Calculated properties

CaLa₂Pt₂PdSn₃ (110) in Amm2, no. 38, 7.9 Å slab
functional: vdW-DF2
work function Φ: 3.40 eV

Ti5Fe4Ga in P4/mmm, neutral Fe-on-Ti antisite (site 3 of 3), 40-atom cell
functional: MS-B86bl
density of states within about 0.4 eV of the Fermi energy: 0.478 states/eV per atom
degree of spin polarisation around E_F: 6.40 %
total spin magnetic moment of the cell: 3.299 μ_B
maximum site-projected spin moment: 2.588 μ_B

Ta₃Mn₃Co₃AlGa₂ in Imm2, no. 44
functional: MACE-MPA-0 (machine-learned potential)
bulk modulus B: 208 GPa

BaPdSn₃ in I4mm, no. 107
functional: PET-OMat-S (machine-learned potential)
cell volume per atom: 28.0 A^3/atom

CuAsF₅ in C2/c, no. 15, two-dimensional (2D) nanosheet, N = 2 layers
functional: HSEsol
remark: not the ground state
valence band maximum below the vacuum level: 9.51 eV

Ge₂SeTe (112̄0) in R3m, no. 160, 4.1 Å slab
functional: GW (G₀W₀@r²SCAN)
calculated minimum direct band gap: 2.103 eV

FeAuSb₄ (010) in P2₁/c, no. 14, 12.8 Å slab
functional: hybrid DFT (HSE06)
remark: doubtful
work function Φ: 4.13 eV

AgHS in Aem2, no. 39, two-dimensional (2D) nanosheet, 1 monolayer
functional: HSE06+D3
calculated minimum direct band gap: 3.742 eV
hole effective mass (harmonic mean over directions): 0.492 m_e

CaPb4S5 in I4/m, neutral S vacancy (next to 1 Ca and 5 Pb), 30-atom cell
functional: DFT (r2SCAN)
mean outward NN displacement Δr around the defect: -0.064 angstrom
maximum host-atom displacement: 0.275 angstrom

InAl₄PAs₄ in Imm2, no. 44, aluminum-site gallium (site 2 of 4), 1 out of 20
functional: DFT (r2SCAN)
substitutional energy: 0.37 eV

UMoC₂ (001) in Pnma, no. 62, 11.0 Å slab
functional: r²SCAN+SOC
work function Φ: 4.81 eV

TiVZn₄ (101) in P4/mmm, no. 123, 10.6 Å slab
functional: DFT (r2SCAN)
mean NN distance: 2.601 angstrom
geometric slab thickness excluding atomic radii: 9.819 angstrom
shortest interatomic distance d_min: 2.445 angstrom

HgGeSe in Pmn21
functional: DFT (PBEsol)
unit-cell edge length a: 3.748 angstrom
lattice constant b: 7.103 angstrom
lattice parameter c: 5.574 angstrom
ρ: 7.883 g/cm^3
mean NN distance: 2.719 angstrom
shortest interatomic distance d_min: 2.589 angstrom

CdHg₄S₂Se₃ (010) in Imm2, no. 44, 8.5 Å slab
functional: SOGGA
valence band maximum below the vacuum level: 5.41 eV

Co₅Cu₂ (112̄0) in R3̄m, no. 166, 4.9 Å slab
functional: DFT-LDA
density of states within about 0.2 eV of the Fermi energy: 1.009 states/eV per atom
degree of spin polarisation around E_F: -65.41 %
maximum site-projected spin moment: 1.790 μ_B

Hf₂Ni₃CuAl₂ (112̄0) in P3m1, no. 156, 8.2 Å slab
functional: hybrid DFT (HSE06)
density of states within about 0.2 eV of the Fermi energy: 0.441 states/eV per atom

Sc₂S₃ (scandium(III) sulfide) in C2/c, no. 15, (010)-oriented surface, 21.7 Å slab
functional: hybrid DFT (HSE06)
electron affinity (EA): 4.12 eV

A15 Nb₃Ir, iridium-site aluminum, 1 out of 8
functional: DFT (r2SCAN)
substitutional energy: 1.00 eV

K2NaLiTe2 in P-4m2
functional: DD-r²SCANH
calculated bandgap energy: 3.89 eV

In₅AsSb₄ (100) in Imm2, no. 44, 9.1 Å slab
functional: DFT (PBEsol)
valence band maximum below the vacuum level: 4.64 eV

Ba₃Se₂Po (101̄0) in P3̄m1, no. 164, 4.1 Å slab
functional: DFT (PBEsol)
electron affinity (EA): 2.40 eV

Ti2Ta2C3 in P-1
functional: HISS+SOC
density of states within about 0.4 eV of the Fermi energy: 0.242 states/eV per atom

VP₂O₇ in P1, no. 1
functional: DFT (PBEsol)
remark: doubtful: it relaxed to a cell whose proportions differ from the given one's by over 8%
maximum site-projected spin moment: 0.725 μ_B

CdZnS₂ (110) in Pna2₁, no. 33, 10.3 Å slab
functional: hybrid DFT (HSE06)
valence band maximum below the vacuum level: 6.51 eV